Simulation summary

formula; space group; system; method; remark; result; experimental value
indium(III) antimonide (InSb); No. 123; at the lattice parameters of BiSb; r2SCAN+rVV10; -; electronic density of states near the Fermi level (within about 0.2 eV) 0.565 states/eV per atom; -
delta-molybdenum mononitride; No. 186; +2% (0001) biaxial strain, out-of-plane dimension fixed; GGA-PBEsol; -; "⟨dNN⟩ 2.146 angstrom; distance from molybdenum to the closest atom in its first coordination shell 2.133 angstrom; maximum distance from Mo to its first-shell neighbors 2.231 angstrom"; -
ordered Cd0.5Zn0.5S; No. 156; -; GW (G₀W₀@PBEsol); doubtful: differences from other cells or methods may come from unequal k-meshes, smearings or other settings; calculated band-gap energy 2.38 eV; -
IrCo2Si6; No. 164; -; PET-OMat-S (machine-learned potential); -; C44 59.88 GPa; -
Sn2ZrTiO6; P4/mmm; at 8 GPa; PET-OMAD-S (machine-learned potential); -; mean atomic volume 12.5 A^3/atom; -
Pt2Co3Mn3; No. 99; -; PET-OMat-S (machine-learned potential); not the ground state; C44 100.9 GPa; -
ordered Na0.5Li0.5TaO3; No. 146; -; SevenNet-l3i5 (machine-learned potential); -; lowest optical phonon frequency at Γ (imaginary shown as negative) 116.3 1/cm; -
Bi2Sb2SeTe5; -; sheet; GGA-PBEsol; -; calculated direct gap Eg,dir 1.028 eV; -
CaMgBiF; P4/nmm; -; HSEsol; -; calculated band-gap energy 1.10 eV; -
Zr5C2N3; No. 166; -1.5% (0001) biaxial strain; r²SCAN; -; "unit-cell edge length a 3.233 angstrom; lattice constant c 40.54 angstrom; density 7.088 g/cm³; ⟨dNN⟩ 2.290 angstrom; distance from carbon to the closest atom in its first coordination shell 2.289 angstrom; maximum distance from C to its first-shell neighbors 2.299 angstrom"; -
Pd2Ge; No. 194; at 3 GPa; PET-OMAD-S (machine-learned potential); -; mean atomic volume 14.3 A^3/atom; -
Zr3W3Zn4; Amm2; on the lattice of Ti3W3Zn4; GGA-PBE; -; electronic density of states near the Fermi level (within about 0.2 eV) 0.837 states/eV per atom; -
ordered Ba0.5Ca0.5TiO3; No. 123; +3% (001) biaxial strain; GGA-PBEsol; -; "unit-cell edge length a 4.035 angstrom; lattice constant c 7.687 angstrom; density 4.897 g/cm³; ⟨dNN⟩ 2.122 angstrom; distance from calcium to the closest atom in its first coordination shell 2.715 angstrom; maximum distance from Ca to its first-shell neighbors 2.853 angstrom"; -
Ba2Zr2Pt3O8; I4/mmm; -; GGA-PBEsol; doubtful; electronic density of states near the Fermi level (within about 0.4 eV) 0.493 states/eV per atom; -
ordered Cs0.5K0.5CaAs; No. 47; -; LDA; -; electronic density of states near the Fermi level (within about 0.2 eV) 0.318 states/eV per atom; -
Al2GaAsSb2; No. 156; -1.5% (0001) biaxial strain; LDA; without LO-TO splitting; ω_max(Γ) 365 1/cm; -
silicon diselenide (SiSe2); No. 72; +1.5% (100) biaxial strain; PBE+D3; -; calculated band-gap energy 1.61 eV; unstrained SiSe2 (phase not stated): band gap 2.4 eV
RbPbI2Br; Pmmm; at 6 GPa; PBEsol+D3(BJ); -; hole effective mass (harmonic mean over directions) 0.192 mₑ; -
SnSeTe; P3m1; on the lattice of PtSeTe; PBE+D3(BJ); -; "electronic density of states near the Fermi level (within about 0.2 eV) 0.377 states/eV per atom; avg. Fermi velocity vF 9.716 10⁵ m/s; C11 178.6 GPa; C12 109.3 GPa; C13 149.1 GPa; C33 139.3 GPa"; -
Mn2GaAl; Pmmm; spins ferromagnetic; r²SCAN; -; magnetic moment per atom 1.35 μB/atom; -
MgZn7O8; P3m1; -; HSE; -; calculated band-gap energy 2.54 eV; -
magnesium aluminum oxide (MgAl2O4); No. 160; -; GGA-PBEsol; -; calculated direct gap Eg,dir 4.498 eV; -
ordered GaP0.25As0.75; No. 121; -; LDA; -; mean atomic volume 21.7 A^3/atom; -
ScBAs2; No. 8; +3% (001) biaxial strain; GGA-PBE; -; maximum distance from Sc to its first-shell neighbors 3.550 angstrom; -